Calculated properties

| formula | system | method | remark | binding energy of the Mo 3d5/2 photoemission line (zero at the Fermi level, calibrated using one measured line) [eV] | Mo 3d5/2 core-level shift with respect to the substrate line [eV] | initial-state component of the Mo 3d5/2 binding energy shift with respect to the substrate line [eV] | Mo 3d5/2 core-level shift from the substrate line (final-state part only) [eV] |
|---|---|---|---|---|---|---|---|
| clean Mo(110) surface | surface Mo atom (bonded to 10 Mo, and to Cl of the adsorbate; level with the adsorbate-free surface's top heavy atom; one of 3 alike) beside reacted SiMe3Cl (split into C3H9Si (on Mo) and Cl (on Mo)), coverage 0.89 per nm² | r2SCAN ΔSCF on r2SCAN+rVV10 geometries | its lab check passed, but had no case like this; other products may be lower | 227.73 | -0.16 | -0.01 | -0.15 |